| Formula | Method | VBO (film relative to the substrate) [eV] | CBO (film relative to the substrate) [eV] |
|---|---|---|---|
| Fm-3m CaF2(110) on Pm-3m SrMnO3(110) | r2SCAN+rVV10 with HSE06 band edges | -3.02 | 4.53 |